First-principles data

Within r2SCAN ΔSCF, an In atom (neighbours O at 2.13, 2.19, 2.20, 2.20 and 2.27 Å; H at 1.94 Å; nearest metal Zn at 3.15 Å; 1.94 Å from the defect) at an O vacancy holding two H (charge +2; as one H on metal and a hydroxyl; the missing O was bonded to 3 In and 1 Ga; nearest metals In at 2.1 Å, In at 2.2 Å, Ga at 2.3 Å, In at 2.4 Å and Ga at 3.4 Å) in InGaZnO4 (amorphous) (remark: not checked against measurements; a learned potential made the glass; without the cell's charged background, about 0.2 eV higher per unit of positive charge) is found to have a core-level In 3d binding-energy shift (relative to its element's mean in the defect-free film) of 0.10 eV.
An In atom (neighbours O at 2.06, 2.17, 2.22 and 2.34 Å; H at 1.93 and 1.94 Å; nearest metal In at 2.88 Å; 1.93 Å from the defect) at an O vacancy holding two H (charge 0; as two H on metals; the missing O was bonded to 2 In and 2 Zn; nearest metals In at 2.2 Å, In at 2.2 Å, Zn at 2.6 Å, Zn at 3.1 Å and In at 3.7 Å) in amorphous In-Ga-Zn oxide (In:Ga:Zn = 2:1:2) was studied in LAK ΔSCF on r2SCAN geometries (remark: not checked against measurements; a learned potential made the glass), where its core-level In 3d binding-energy shift (relative to its element's mean in the defect-free film) equals -0.39 eV.
Within LAK ΔSCF on r2SCAN geometries, an In atom (neighbours O at 2.08, 2.14, 2.18, 2.22, 2.31 and 2.37 Å; nearest metal In at 3.32 Å) in In2O3 (amorphous) (melt-quench model no. 1, without defects) (remark: not checked against measurements; a learned potential made the glass) is found to have a core-level In 3d binding-energy shift (relative to its element's mean in the defect-free film) of -0.02 eV.
An In atom (with a share of the trapped electrons; neighbours O at 2.09, 2.14, 2.17 and 2.37 Å; nearest metal Ga at 2.91 Å; 1.74 Å from the defect) at an O vacancy (charge 0; the missing O was bonded to 1 In and 2 Ga; nearest metals In at 1.7 Å, Ga at 1.8 Å, Ga at 2.5 Å, Ga at 3.3 Å and In at 3.4 Å) in amorphous In-Ga-O with In:Ga = 2:1 was studied in LAK ΔSCF on r2SCAN geometries (remark: not checked against measurements; a learned potential made the glass; includes a lasting rearrangement of the glass), where its core-level In 3d binding-energy shift (relative to its element's mean in the defect-free film) equals -0.23 eV.